| Formula | Symmetry | System | Theory | Remark | Result | experimental value |
|---|---|---|---|---|---|---|
| monoclinic ordered Mg0.5Cd0.5S0.5Te0.5 | Cm | Al incorporated on the Cd sublattice (Al_Cd), -0.5% biaxial strain in the (11-20) plane (indexed on the ordered cell), 25% Al doping | DFT-PBE | - | cell length a 7.495 Å; cell parameter along the b axis 4.327 Å; c-axis length 7.576 Å; doped-site bond distance d_avg, averaged over the 4 nearest neighbours 2.601 Å; volumetric strain based on volume per atom -0.923 % | - |
| orthorhombic AlC4HfZr2 | Pmmm | - | DFT-r2SCAN | - | cell length a 3.274 Å; cell parameter along the b axis 4.612 Å; c-axis length 6.508 Å | - |
| CdIn2Se4 | P-42m | under +1% of biaxial strain in the (001) plane | DFT-PBEsol | - | cell length a 5.840 Å; c-axis length 5.849 Å | unstrained CdIn2Se4 (P-42m): a = 5.823 Å (298 K, a = c) |
| monoclinic ordered SnS1.25Se0.5Te0.25 | Cm | - | DFT-PBE | - | cell length a 13.10 Å; cell parameter along the b axis 7.689 Å; c-axis length 7.640 Å | - |
| low quartz (O2Si) | - | Al incorporated on the Si sublattice (Al_Si), 1-in-9 replacement | DFT-PBE | doubtful | cell length a 5.098 Å; c-axis length 5.569 Å; volumetric strain based on volume per atom 4.653 % | - |
| MgSeO4 | Cmcm | - | DFT-PBE | - | cell length a 5.497 Å; cell parameter along the b axis 8.342 Å; c-axis length 6.681 Å | - |
| post-perovskite CaO3Rh | - | N incorporated on the O sublattice (N_O) (4-fold site), 5.56% N-doped | DFT-r2SCAN | - | cell length a 3.117 Å; cell parameter along the b axis 9.819 Å; c-axis length 7.287 Å; doped-site bond distance d_avg, averaged over the 2 nearest neighbours 1.803 Å; volumetric strain based on volume per atom 0.036 % | - |
| trigonal C3HfNbTi | P3m1 | Zr incorporated on the Hf sublattice (Zr_Hf), 11.1% Zr-doped | DFT-PBE | - | cell length a 3.181 Å; c-axis length 7.767 Å; doped-site bond distance d_avg, averaged over the 6 nearest neighbours 2.302 Å; volumetric strain based on volume per atom 0.137 % | - |
| tetragonal FeSb2 | I4/mcm | Cr incorporated on the Fe sublattice (Cr_Fe), 1-in-8 replacement | DFT-PBEsol | - | cell length a 6.302 Å; c-axis length 5.679 Å; doped-site bond distance d_avg, averaged over the 10 nearest neighbours 2.784 Å; volumetric strain based on volume per atom 0.879 % | - |
| trigonal CGe3 | P3m1 | - | DFT-PBEsol | - | cell length a 3.602 Å; c-axis length 12.21 Å | - |
| TiMoAl10 | R-3 | - | DFT-PBE | - | cell length a 4.996 Å; c-axis length 26.48 Å | - |
| monoclinic In2Lu3N5 | C2/m | - | DFT (LDA) | - | cell length a 10.75 Å; cell parameter along the b axis 3.311 Å; c-axis length 8.050 Å | - |
| hexagonal NbS2Se2W | P-6m2 | Mo incorporated on the W sublattice (Mo_W), 1-in-4 replacement | PBE+D3(BJ) | - | cell length a 3.275 Å; c-axis length 12.39 Å; doped-site bond distance d_avg, averaged over the 6 nearest neighbours 2.436 Å; volumetric strain based on volume per atom -0.059 % | - |
| PtPdTe4 | P-3m1 | S substituting for Te (next to 3 Pt), 1 in 16 | DFT-PBEsol | - | cell length a 4.008 Å; c-axis length 10.24 Å; doped-site bond distance d_avg, averaged over the 3 nearest neighbours 2.480 Å; volumetric strain based on volume per atom -1.491 % | - |
| trigonal HgSe3Sn | P3m1 | - | PBE+D3(BJ) | - | cell length a 3.984 Å; c-axis length 9.166 Å; mass per unit volume 7.331 g/cm3; avg. NN distance rNN 2.731 Å; mean interlayer spacing ⟨d⟩ 9.166 Å | - |
| trigonal AlAs3Ga2 | P3m1 | - | DFT-PBEsol | - | cell length a 4.009 Å; c-axis length 9.813 Å | - |